Calculated properties

With r2SCAN, harmonic, we obtain for LaYCu₆Ga₄Rh₄O₂₄ (space group P23, #195) (element: Y) a r2SCAN rms vibrational amplitude of Y per Cartesian direction at 298 K of 0.081 Å.